DFT results

RPBE ΔSCF on r²SCAN+rVV10 geometries run on gaseous (cyclopentadienyl)tris(dimethylamido)titanium (TiCp(NMe2)3), N atom (bonded to 2 C and Ti; one of 3 alike), isolated-molecule calculation finished: vacuum-referenced N 1s core-level binding energy calibrated against one experimental peak = 402.77 eV, N 1s BE shift from N with 3 bonded H neighbors in NH3 vapor = -2.75 eV
r²SCAN-D4//ωB97X-D3(BJ) run on gas-phase ion-pair formation e⁻ + CoCp(PH3) → CoCp⁻ + PH3⁺ + e⁻ (remark: not checked against measurements; a structure keeps a stray imaginary mode) finished: 0 K thermochemical threshold energy = 10.57 eV
r²SCAN+rVV10 run on Ta(NtBu)(NEt2)3 adsorbed on bare NiSi(010), in the setting Pnma, whose b is the shortest axis, intact molecule, surface coverage 0.44 nm^-2 (remark: the thin slab distorts; the surface is metastable, as it has a lower form) finished: net Bader charge of the adsorbate = -0.14 e, work function change upon adsorption = -1.19 eV
DD-PBE0 run on single N-for-O substitution in a low-density model of amorphous InGaZnO4 at 5.53 g/cm³, O site with Zn–O = 1.98 Å and In–O = 2.15, 2.40, 2.40 Å before defect formation (remark: a learned potential made the glass; not checked against measurements, and a related check on crystals missed; one site in one model) finished: E_CBM - E(+/-) = 0.77 eV, E(+/-) - E_VBM = 2.90 eV
RPBE on r²SCAN geometries run on TiB2 [P6/mmm], Ag on Ti's site (remark: not checked against measurements; may not be converged with the cell's size) finished: Ag impurity formation energy, referenced to bulk Ag and bulk Ti = 6.59 eV
B2GP-PLYP-D3(BJ)//ωB97X-D3(BJ) run on process InH2(AsH3)(g) + e⁻ → InH(AsH3)(g) + H⁺(g) + 2e⁻ (remark: not checked against measurements) finished: 0 K thermochemical threshold energy = 14.99 eV
binary-encounter-Bethe (BEB) theory on Hartree-Fock orbitals with an ωB97M-V threshold run on gaseous MoF4Cl2, name: dichlorotetrafluoromolybdenum (remark: not checked against measurements; Hartree-Fock's electronic state may differ from DFT's) finished: peak electron-impact total ionization cross section (TICS) = 12.4 Å², peak position of the electron-impact ionization cross section = 98 eV
LDA on r²SCAN+rVV10 geometries run on polar Pca2_1 Hf0.5Zr0.5O2(001) slab between the (110) faces of two tungsten electrodes shorted together, 8 cation planes thick, ordered alloy, bcc W strained to fit the film, abrupt single-domain model, polarization counted from cubic fluorite, with Y in place of all the outermost cations and 1/2 O removed for each outermost cation at its top interface, at the bottom electrode (remark: the same calculation in r2SCAN+rVV10 missed its lab check; includes any change in the interface's bonding) finished: change in electron barrier height on polarisation reversal (pointing away from the electrode minus towards it) = -0.47 eV
ωB97M-V//ωB97X-D3(BJ) run on gas-phase dissociation OsMe4⁻ → OsMe3 + CH3⁻ (remark: not checked against measurements) finished: 0 K dissociation energy = 3.18 eV
rev-vdW-DF2 run on substitutional Br at the Co site 2.1 Å below the Al/Co-terminated CoAl(110) surface, Br shifts off the site during geometry optimization (remark: this method missed its lab check on pure metals; metastable, as a structure with a displaced host atom lies over 1 eV lower) finished: energy to replace cobalt with bromine, using ferromagnetic solid cobalt and gas-phase HBr minus ½ H2 as reservoirs = 3.94 eV, energy change on moving the impurity to this site from an equivalent site 4.1 Å below the surface = -1.51 eV
PBEsol run on polar orthorhombic (Pca21) HfO2 with Ba on 3.12% of the cation sites and compensating vacancies on 1.56% of the O sites, (001) film at -1% biaxial strain, one quasi-random Hf31BaO63 cell, single domain, axis 1 the long one and 3 along the polarization as counted from fluorite (remark: not checked against measurements) finished: stress-form piezoelectric constant (e33) = -1.09 C/m2, stress-form piezoelectric constant (e31) = -1.16 C/m2, stress-form piezoelectric constant (e32) = -1.53 C/m2, stress-form piezoelectric constant (e15) = -0.13 C/m2, stress-form piezoelectric constant (e24) = 0.66 C/m2
r²SCAN+rVV10 run on β-Si3N4(0001) terminated with 6.0 NH2/nm² and 6.0 NH/nm², etch step (*N)2(*NH)Si(NH2) + COF2(g) → (*N)2(*NH)SiF + NH2(COF)(g) (COF2 replacing NH2), 1.50 nm² supercell finished: d(Si–F) of the new bond in the product = 1.61 Å
harmonic transition-state theory on r²SCAN+rVV10//rev-vdW-DF2 run on the reaction OH* → H* + O* on Co(0001) (remark: the same calculation in rev-vdW-DF2 missed its lab check on barriers) finished: log10(kf/s⁻¹) at 200 °C = 2.7, log10(kf/s⁻¹) at 300 °C = 4.5, log10(kf/s⁻¹) at 400 °C = 5.8, log10 of the reverse reaction rate per site in s⁻¹ at unit coverages and 300 °C = 3.0
B3LYP-D4/C-PCM with 12 explicit outer waters run on aqueous [Cr(NH3)2(H2O)4]³⁺, octahedral, quartet finished: mean chromium–ammonia bond length = 2.069 Å, d_avg(Cr–OH₂) = 2.007 Å, H-bond count with outer waters (solute as donor) = 9, number of hydrogen bonds accepted from outer-sphere water molecules = 1
harmonic transition-state theory on optB88-vdW//rev-vdW-DF2 run on the reaction MoO2Cl2* → MoO2Cl* + Cl* on Mo(111) (remark: the same calculation in rev-vdW-DF2 missed its lab check on barriers; the barrier may be too low, as DFT didn't follow the whole path; it probably has a faster way to split) finished: log10(kf/s⁻¹) at 200 °C = 12.2, log10(kf/s⁻¹) at 300 °C = 12.3, log10(kf/s⁻¹) at 400 °C = 12.4, log10 of the reverse reaction rate per site in s⁻¹ at unit coverages and 300 °C = 5.8, log₁₀ of the surface reaction probability per collision from the gas phase at 300 °C = 0.0
PBEsol on r²SCAN+rVV10 geometries run on a shorted capacitor of wurtzite GaN (0001) between Co(0001) electrodes, 8 cation planes thick, hcp Co strained to fit the film, abrupt single-domain model (remark: the same calculation in HSE06 missed its lab check; an electrode reconstructed; in GaN, electron barriers came out too high and hole barriers too low) finished: conduction-band offset from the electrode Fermi level (P away from the interface) = 0.56 eV, Schottky barrier for electrons ΦBn (P toward the contact) = 1.01 eV, hole Schottky barrier height with polarization pointing away from the interface = 1.33 eV, φBp at the interface where P points from the film into the electrode = 0.89 eV
LAK run on Ir1 Nb1 [Pmma, #51], relaxed using the r2SCAN functional, b the shortest axis and a the longest finished: ballistic conductance per unit area across the (001) plane = 0.787 ×10¹⁵ S/m², ballistic conductance per unit area across the (100) plane = 0.682 ×10¹⁵ S/m², ballistic conductance per unit area across the (010) plane = 0.953 ×10¹⁵ S/m², ballistic conductance per unit area across the (110) plane = 0.963 ×10¹⁵ S/m², ballistic conductance per unit area across the (101) plane = 0.798 ×10¹⁵ S/m², ballistic conductance per unit area across the (011) plane = 0.985 ×10¹⁵ S/m²
scalar-relativistic r²SCAN run on isolated Ca⁰–Te⁰ atom pair, lowest-energy state found, separate α and β spatial orbitals finished: number of spin-up minus spin-down electrons with the atoms 2 Å apart = 0.00, number of spin-up minus spin-down electrons with the atoms 2.2 Å apart = 0.00, number of spin-up minus spin-down electrons with the atoms 2.4 Å apart = 0.00
r²SCAN+rVV10 run on wurtzite AlN with Sc on 33.3% of the cation sites, (0001) film at -1% biaxial strain, one quasi-random Al32Sc16N48 cell (remark: this method missed its lab check) finished: electromechanical coupling coefficient k_t² = 15.4 %
r²SCAN on r²SCAN+rVV10 geometries run on amorphous SiN:H containing 20 at.% hydrogen (modeled as Si44N62H26), across 5 models of 132 atoms each (remark: the glass is a bond-switching model) finished: calculated Eg at Γ (median, tail states counted) = 4.16 eV
HSE06 on r²SCAN+rVV10 geometries run on 5-layer stack of GaSe in AbbA BccB CaaC AbbA BccB stacking, sites labeled bottom to top, uppercase for anions and lowercase for cations (remark: not checked against measurements) finished: energy of the conduction band bottom at the zone centre with the top-side vacuum level set to zero = -3.656 eV, contribution of layer 1 from the bottom to the conduction band minimum = 17 %, contribution of layer 2 from the bottom to the conduction band minimum = 27 %, contribution of layer 3 from the bottom to the conduction band minimum = 27 %, contribution of layer 4 from the bottom to the conduction band minimum = 20 %, contribution of layer 5 from the bottom to the conduction band minimum = 10 %
HSE06+D3(BJ)//r²SCAN+rVV10 run on W/α-Al2O3(0001) (single adatom, clean surface) (remark: the same calculation in r2SCAN+rVV10 missed its lab check on metal adatoms) finished: adsorption energy relative to the free atom (negative = bound) = -2.203 eV
harmonic transition-state theory on optB88-vdW//rev-vdW-DF2 run on elementary step CH2CCH2* + O* → CH2CCH* + OH* on Ru(10-11) (remark: the same calculation in rev-vdW-DF2 missed its lab check on barriers) finished: log10 k_fwd (s⁻¹ per site, unit coverages) at 200 °C = 1.1, log10 k_fwd (s⁻¹ per site, unit coverages) at 300 °C = 3.2, log10 k_fwd (s⁻¹ per site, unit coverages) at 400 °C = 4.7, log10 of the reverse reaction rate per site in s⁻¹ at unit coverages and 300 °C = 3.7
optB88-vdW//r²SCAN+rVV10 run on bare (110) face of tungsten, reaction [C2H5O]* + HfI4 → I* + [C2H5O]HfI3 at a full inhibitor layer of ethanol (bound by EtOH → C2H5O* + ½ H2; 6.7 per nm²), less one molecule per cell,, surface cell area 1.48 nm² (remark: not checked against measurements; a lower path may exist; from a constrained structure, not a true saddle; the reference layer relaxed to a lower form; the top may be a constrained point on the way into the layer) finished: transition-state energy relative to the separated reactants = 1.45 eV